Calculated properties

| compound | space group | case | method | remark | result |
|---|---|---|---|---|---|
| BaTiO3 (barium titanate) | #99 | perovskite-type, tetragonal | DFT (r2SCAN) | - | Bader charge of Ti (on the site beside 6 O) 2.28 e |
| monoclinic HfO2(010) sandwiched between TiN(001) electrodes | - | Ti atom (bonded to 4 N at 2.02 to 2.10 Å and 1 O at 2.35 Å; 2.2 Å from the defect's centre; in the electrode's outer plane) at an N vacancy (in the electrode's outer plane) in a stack | DFT (r2SCAN) | one small model of the interface; the stack has a lower, rebuilt form | Bader charge of Ti (ground state) 1.55 e |